Simulation summary

[PET-OMat-S (machine-learned potential)] cerium silicide (Ce2Si7) [Cmmm, #65], gallium dopant on a silicon site (4-fold site), substitution level 1/28: substitution energy E_sub = 0.20 eV
[PET-OMat-S (machine-learned potential)] lanthanum nickel germanide (LaNiGe2) [Pnma, #62], (010) slab, film 10.5 angstroms in thickness: surface energy γ = 0.96 J/m2
[r2SCAN meta-GGA] Ti5Cu intermetallic [Cmmm, #65], platinum dopant on a copper site, substitution level 1/6: substitution energy E_sub = -2.18 eV
[r2SCAN meta-GGA] Co2Pt2Ni5 intermetallic [C2/m, #12]: N(E) within ~0.2 eV of E_F = 0.944 states/eV per atom, spin polarization near E_F = -72.93 %, maximum site-projected spin moment = 2.093 Bohr magnetons